| Crystal | Space group | Case | Functional | Remark | Energy of formation [eV per atom] |
|---|---|---|---|---|---|
| HfZrS4 | - | sheet | DFT-PBE | doubtful: it includes the strain energy of another functional's geometry | -1.6 |
| ordered ZrSe1.5S0.5 | P2_1 | - | DFT (r2SCAN) | - | -1.5 |
| Ba3Sn2RuO9 | P-3m1 | - | DFT-PBEsol | - | -2.1 |
| BiSbSe3 | R3m | - | r2SCAN+D4 | doubtful: it includes the strain energy of another functional's geometry | -0.3 |